First-principles data

## the Si vacancy on Si-terminated C11b MoSi2(112), top atoms shifted to the lowest form found in the cut's own cell
PBEsol + transition-state theory with r2SCAN vibrations results
remark: the same calculation in r2SCAN missed its lab check on pure metals' adatoms; may depend on the cell's size; this form of the face wouldn't be stable in equilibrium
decimal logarithm of the defect diffusivity in cm²/s for surface migration along [11-1] at 300 °C: -11.0

## W atom adsorbed on the Si/W-terminated C11b-WSi$_{2}$(103) surface, ideal bulk-truncated surface
RPBE + transition-state theory with r2SCAN vibrations results
remark: the same calculation in r2SCAN missed its lab check on pure metals' adatoms; its lowest form is W on Si's site plus Si adatom; this ideal face wouldn't be stable in equilibrium
decimal logarithm of the defect diffusivity in cm²/s for surface migration along [010] at 300 °C: -6.9